Computed values

formula, space group, method, result
HfRuRh2In2, P4mm, PBEsol, calculated density 12.09 g/cc; ΔE vs. competing phases 34 meV atom⁻¹; DOS at the Fermi level 0.48 per eV per atom
Ti15C8, Cm, r2SCAN, calculated density 4.55 g/cc; ΔE vs. competing phases 35 meV atom⁻¹; cohesive energy of the solid 6.45 eV per atom; DOS at the Fermi level 0.53 per eV per atom
NH4NaLi2Lu3Be2F17, R3, r2SCAN, calculated density 4.87 g/cc; ΔE vs. competing phases 72 meV atom⁻¹; cohesive energy of the solid 5.02 eV per atom
ZrGe3, Cmcm, r2SCAN, calculated density 6.99 g/cc; ΔE vs. competing phases 99 meV atom⁻¹; cohesive energy of the solid 4.70 eV per atom; DOS at the Fermi level 0.24 per eV per atom
Th3GeO4, R-3m, r2SCAN, calculated density 9.65 g/cc; ΔE vs. competing phases 94 meV atom⁻¹; cohesive energy of the solid 7.41 eV per atom
Zn2Mn3Cr4GeSe3S5, P31m, r2SCAN, calculated density 5.12 g/cc; ΔE vs. competing phases 178 meV atom⁻¹; cohesive energy of the solid 3.60 eV per atom; DOS at the Fermi level 0.25 per eV per atom
Ho2PtAl3, R-3m, r2SCAN, calculated density 8.85 g/cc; DOS at the Fermi level 0.516 per eV per atom
Sc6ON2, P-3m1, r2SCAN, calculated density 3.65 g/cc; ΔE vs. competing phases 103 meV atom⁻¹; cohesive energy of the solid 5.70 eV per atom; DOS at the Fermi level 0.40 per eV per atom